{"formula": "wurtzite AlN", "case": "scandium–titanium defect pair (ScAl–TiAl), charge 0, spin 1/2, about Cs symmetry, nucleus: Sc with 4 N at 2.03 to 2.09 Å, part of the defect, 3.12 Å from the atom with the most spin", "xc": "HSE", "remark": "transition-metal guests' couplings missed their lab check", "Fermi contact hyperfine coupling of ⁴⁵Sc [MHz]": -5.77, "b(⁴⁵Sc) (where A∥ = a + 2b) [MHz]": 2.46}
{"formula": "monoclinic HfO2", "sg": "P21/c", "case": "C on O's site next to Sc on Hf's site, charge +2, spin 1/2, on the O site with 3 Hf at a mean 2.08 Å, about C1 symmetry, nucleus: Sc with 6 O at 2.04 to 2.24 Å and 1 C at 2.65 Å, part of the defect, 2.65 Å from the atom with the most spin", "xc": "r2SCAN on HSE06 geometries", "remark": "transition-metal guests' couplings missed their lab check", "Fermi contact hyperfine coupling of ⁴⁵Sc [MHz]": -3.81, "b(⁴⁵Sc) (where A∥ = a + 2b) [MHz]": -0.68}